unsupported (101) nanosheet comprising 5 cationic layers of t-HfO2 (P42/nmc), indexed on a 3.6 × 3.6 × 5.2 Å cell, with 4 × (O added as a peroxide) on each face per 45 Å² cell by r²SCAN+rVV10 (remark: not checked against measurements; the film left that phase as it relaxed, and what it became depends on the search) -> mean cation–O bond length for 3-coordinate O on the higher-vacuum-level side 2.08 Å, average partial charge (Bader) of O with cation coordination number 3 at the higher-vacuum-level termination -1.30 e, mean cation–O bond length for 4-coordinate O on the higher-vacuum-level side 2.17 Å, average partial charge (Bader) of O with cation coordination number 4 at the higher-vacuum-level termination -1.32 e, mean bond length of peroxide O bound to 2 cations (at the face with the higher vacuum level) 2.20 Å, mean Bader charge of peroxide O bound to 2 cations (at the face with the higher vacuum level) -0.63 e
ZrNi2Al5 (space group #139) by RPBE + Boltzmann transport (remark: the same calculation in r2SCAN missed its lab check) -> electron mean free path in the a direction at 295 K, as the ρλ product over the electron-phonon resistivity 11.3 nm, electron mean free path in the c direction at 295 K, as the ρλ product over the electron-phonon resistivity 12.4 nm, a-axis electron mean free path at 295 K (current-weighted average) 12.9 nm, current-weighted electron mean free path along the c axis at 295 K 13.4 nm
amorphous gallium zinc oxide with an atomic Ga:Zn ratio of 1:1, O atom (of those within 4 Å) whose 1s level changes most at an O vacancy holding one H (charge -1; with two electrons trapped on metals) by LAK ΔSCF on r²SCAN geometries (remark: not checked against measurements; a learned potential made the glass; most sites are probably less stable than at charge +1) -> dispersion (1 s.d.) of oxygen 1s core-level shifts among 6 sites 0.62 eV
individual Mn adatom at the Cu(111) B-step with triangular microfacets by transition-state theory on r²SCAN+rVV10 (remark: this method missed its lab check on barriers; the prefactor is assumed, and may be tenfold off) -> exchange rate per path for step descent at 25 °C 6.1e+08 s⁻¹, exchange rate per path for step descent at 100 °C 3e+09 s⁻¹, exchange rate per path for step descent at 250 °C 1.8e+10 s⁻¹, exchange rate per path for step descent at 400 °C 4.9e+10 s⁻¹
TaCl5 + CH3CH(CH3)OH → Ta(CH3CH(CH3)O)Cl4 + HCl (protonolysis, gas phase) by transition-state theory with Eckart tunneling on PBE0-D3(BJ)//ωB97X-D3(BJ) (remark: the same calculation in ωB97M-V missed its lab check on rates; overstated, as the saddle lies below the reactants) -> log10 k_HPL at 100 °C (k in cm³/molecule/s) -13.0, log10 k_HPL at 200 °C (k in cm³/molecule/s) -13.5, log10 k_HPL at 300 °C (k in cm³/molecule/s) -13.8, log10 k_HPL at 400 °C (k in cm³/molecule/s) -13.9
Ru(0001) (clean surface), reaction HfCp(NMe2)3 → C11H22HfN3* + H* (by C-H scission; HfCp(NMe2)3 = (cyclopentadienyl)tris(dimethylamido)hafnium) at a full inhibitor layer of thiophene (bound by thiophene → C4H4S*; 2.5 per nm²), 1.57 nm² cell by r²SCAN+rVV10 -> d(C–H) of the reacting pair at the TS 1.79 Å, d(H–Ru) of the reacting pair at the TS 1.71 Å, d(C–Ru) of the reacting pair at the TS 2.63 Å
amorphous In2O3, O atom (bonded to 3 In at 2.04 to 2.10 Å) (the highest in coupling of 3 such), defect-free, quenched sample 1 by r²SCAN with semicore states (remark: such values missed their lab check; a learned potential made the glass) -> ¹⁷O quadrupole coupling constant (C_Q) 4.93 MHz
reaction MoH2Cp2* → MoH2(cyclo[CCHCHCHCH])(Cp)* + H* on Mo(110) precovered with 11.4 NH per nm², 1.75 nm² cell by r²SCAN+rVV10//rev-vdW-DF2 (remark: the same calculation in rev-vdW-DF2 missed its lab check on clean surfaces' barriers; the layer rearranges into a higher form than its reference, and a lower one may exist; the barrier may be too low, as DFT didn't follow the whole path) -> transition-state energy relative to the gas-phase reactant 0.57 eV
second transition state in the aqueous oxidation of the Si-C bond of SiF3-CH3 (a cluster model of a low-k organosilicate) by H2O2, 3 further explicit waters, etchant at 1 mol/L, multistep oxidation; at this point: C-O forms, Si-C breaks and O-O breaks by ωB97M-V/SMD//B3LYP-D4 (remark: probably too high, as this functional overestimates saddles with a long O-O bond) -> WBI of the Si–C bond to the leaving group 0.52, IAO partial charge of the central Si 1.98 e, q_IAO(leaving C) -0.80 e
the gas-phase addition WO2Cl2 + SiH4 → WH(O)(SiH3O)Cl2 by PW6B95-D3(BJ)//ωB97X-D3(BJ) (remark: not checked against measurements) -> H(products) − H(reactants) at 298 K -52.7 kJ/mol
amorphous Al2O3 with 7.2 OH per nm², reaction butanal → C4H7O* + H* (as an enolate), 1.11 nm² cell by rev-vdW-DF2//r²SCAN+rVV10 (remark: not checked against measurements; one patch of a glass that a learned potential made; the slab has a lower form) -> reaction energy to the adsorbed products relative to the separated reactants (annealed surface) -0.21 eV
a-InGaZnO4 (cooling rate 3 K/ps), O atom (neighbours Ga at 1.82 Å (which has 4 O), Ga at 1.89 Å (4 O), In at 2.24 Å (6 O); 1.53 Å from the defect) at an O vacancy (charge +2; the missing O was bonded to 2 Ga and 1 Zn; nearest metals Ga at 1.9 Å, Ga at 2.0 Å, Zn at 2.7 Å, Zn at 2.8 Å and Zn at 3.2 Å), 1 eV broadening, energy scale calibrated to ZnO's measured peak by r²SCAN with half a core hole (remark: not checked against measurements; a learned potential made the glass) -> X-ray absorption cross-section σ at O K-edge peak 1 of 4 1.23 Mb, σ_peak (O K-edge, 2nd of 4 peaks) 0.93 Mb, photoabsorption cross-section σ at the 3rd of 4 O K-edge peaks 0.89 Mb, absolute height of the 4th of 4 oxygen K-edge XAS peaks 0.47 Mb